Within rev-vdW-DF2, MoH2Cp adsorbed on Mo(111) is found to have a shortest Mo-Mo bond length at the adsorbate/surface interface of 2.74 angstrom, a nearest-neighbour H_ads–Mo_surf distance of 1.99 angstrom, a maximum Mo–C bond distance in the adsorbate of 2.34 angstrom, a longest carbon-carbon bond length in the adsorbate of 1.43 angstrom and a Mo–H bond distance in the adsorbate of 1.92 angstrom.
Within rev-vdW-DF2, Mo(NH)Br₃(ads) on β-Mo₂N(001) (Mo/N-term.) (remark: the program warned about an electronic state) is found to have a shortest Mo-Mo bond length at the adsorbate/surface interface of 2.83 angstrom, a nearest-neighbour Br_ads–Mo_surf distance of 2.63 angstrom, a nearest-neighbour N_ads–Mo_surf distance of 2.01 angstrom, a maximum Mo–Br bond distance in the adsorbate of 2.65 angstrom, a Mo–N bond distance in the adsorbate of 1.87 angstrom and a N–H bond distance in the adsorbate of 1.03 angstrom.